When neutral S_Sn in a sheet of SnS2 (cell size N_atoms = 36) is calculated with PBEsol, the vertical distance between the top and bottom atoms is 2.941 Å, the mean outward relaxation of the nearest neighbours around the defect is -0.124 Å and the largest displacement of a host atom is 0.131 Å.
When the orthorhombic HfSnO4(100) surface (Cmmm, No. 65) (d_slab = 6.8 Å) is calculated with PBEsol, the E_vac − E_CBM is 5.91 eV.
When cubic Ti8Mn4BeOs3 (Pm-3m, No. 221) is calculated with PBEsol (remark: doubtful: it includes the strain energy of another functional's geometry), the E_f is -0.41 eV/atom.
We ran PBE on the (111) surface of fluorite-type PtAl2 (Fm-3m) (10.2 Å film) and found that its work function is 4.27 eV.
We ran PBE on the orthorhombic ordered Ge0.5Si0.5O2(100) surface (Cmmm, No. 65) (d_slab = 15.3 Å) and found that its ionization potential (IP) is 7.93 eV.
When monoclinic ordered BiSbS1.5TeSe0.5 (Cm, No. 8) is calculated with PBE+D3(BJ), the energy of mixing ΔE_mix (reference states: Bi2Sb2S3Te3 and Bi2Sb2S3Se3, both in space group Cm) is -3.866 meV per atom.
We ran SevenNet-0+D3(BJ) (machine-learned potential) on O substituting for As (8-fold site) in RbZn4As3 (P4/mmm) (1 in 12) (remark: doubtful: it relaxed to a cell whose proportions differ from the given one's by over 8%) and found that its substitution energy E_sub is -1.13 eV.
When monoclinic NbMoS4 (Cm, No. 8) is calculated with PBE+D3(BJ), the DOS near EF (about ±0.4 eV) is 0.360 states/eV per atom.
When the monoclinic ordered InP0.4As0.2Sb0.4(010) surface (Cm, No. 8) (d_slab = 6.5 Å) is calculated with PBE+D3(BJ) (remark: doubtful: it includes the strain energy of another functional's geometry), the specific surface energy is 0.69 J/m².
When Si substituting for C (6-fold site) in Ti4C3 (R-3m) (1 in 12) is calculated with PBE, the substitution energy E_sub is 0.41 eV.
In experiments on GaN (P63mc), the ionisation energy is 7.5 eV (p-type; sum of electron affinity and band gap). When the β-GaN(110) surface (d_slab = 6.4 Å) is calculated with PBEsol, the ionization potential (IP) is 5.85 eV.
When the Heusler Co2MnSi(110) surface (Fm-3m, No. 225) (d_slab = 7.9 Å) is calculated with PBEsol, the work function is 4.89 eV.